When C<sub>4</sub>H<sub>16</sub>B<sub>5</sub>NO<sub>11</sub> (P1) is calculated with HSE06+D3, the lattice constant a is 8.882 Å, the length of lattice vector b is 9.369 Å, the lattice parameter c is 9.677 Å, the crystallographic density D<sub>x</sub> is 1.508 g/cm3, the average nearest-neighbor distance is 1.149 Å and the shortest B nearest-neighbour distance is 1.352 Å.